One sulfur atom captured by a single vacancy in copper (Fm-3m, no. 225) (vacancies in equilibrium, under 1 bar of S2, if no compound forms) was studied in PBEsol on rescaled r2SCAN geometries (remark: not checked against measurements; beyond the dilute limit, so only a formal value), where its log10 of the sulfur solubility (atoms per host atom) at 100 °C equals -1.2.
Interstitial S in CoAl (Pm-3m) (under 1 bar each of H2S and H2, if no compound forms) was studied in PBEsol on rescaled r2SCAN geometries (remark: not checked against measurements; run without spin, though r2SCAN would give the crystal moments; the small cell strains the interstitial, raising its energy), where its log10 of the sulfur solubility (atoms per host atom) at 100 °C equals -73.4, its log10 of the sulfur solubility (atoms per host atom) at 400 °C equals -41.7 and its log10 of the sulfur solubility (atoms per host atom) at 800 °C equals -26.9.
The point defect S(i) in ruthenium aluminide (Pm-3m, no. 221) (under 1 bar each of H2S and H2, if no compound forms) was studied in r2SCAN+rVV10 on rescaled r2SCAN geometries (remark: not checked against measurements), where its log10 of the sulfur solubility (atoms per host atom) at 100 °C equals -41.5, its log10 of the sulfur solubility (atoms per host atom) at 400 °C equals -24.3 and its log10 of the sulfur solubility (atoms per host atom) at 800 °C equals -16.2.
The point defect S(i) in iridium (Fm-3m, no. 225) (under 1 bar each of H2S and H2, if no compound forms) was studied in PBEsol on rescaled r2SCAN geometries (remark: not checked against measurements; the small cell strains the interstitial, raising its energy), where its log10 of the sulfur solubility (atoms per host atom) at 100 °C equals -72.9, its log10 of the sulfur solubility (atoms per host atom) at 400 °C equals -41.8 and its log10 of the sulfur solubility (atoms per host atom) at 800 °C equals -27.3.
Interstitial S in Mo (Im-3m) (under 1 bar each of H2S and H2, if no compound forms) was studied in DFT (r2SCAN) (remark: not checked against measurements), where its log10 of the sulfur solubility (atoms per host atom) at 100 °C equals -58.5, its log10 of the sulfur solubility (atoms per host atom) at 400 °C equals -33.6 and its log10 of the sulfur solubility (atoms per host atom) at 800 °C equals -21.9.
Within RPBE on rescaled r2SCAN geometries, one sulfur atom captured by a single vacancy in palladium (Fm-3m, no. 225) (vacancies in equilibrium, under 1 bar of S2, if no compound forms) (remark: not checked against measurements; run without spin, though r2SCAN would give the crystal moments) is found to have a log10 of the sulfur solubility (atoms per host atom) at 800 °C of -2.3.
One sulfur atom captured by a single vacancy in rhodium (Fm-3m, no. 225) (vacancies in equilibrium, under 1 bar each of H2S and H2, if no compound forms) was studied in RPBE on rescaled r2SCAN geometries (remark: not checked against measurements), where its log10 of the sulfur solubility (atoms per host atom) at 100 °C equals -20.1, its log10 of the sulfur solubility (atoms per host atom) at 400 °C equals -11.6 and its log10 of the sulfur solubility (atoms per host atom) at 800 °C equals -7.6.
Within RPBE on rescaled r2SCAN geometries, interstitial S in TiSi2 (Fddd) (S takes a site of Si and pushes that atom out, under 1 bar each of H2S and H2, if no compound forms) (remark: not checked against measurements) is found to have a log10 of the sulfur solubility (atoms per host atom) at 100 °C of -39.9, a log10 of the sulfur solubility (atoms per host atom) at 400 °C of -23.2 and a log10 of the sulfur solubility (atoms per host atom) at 800 °C of -15.4.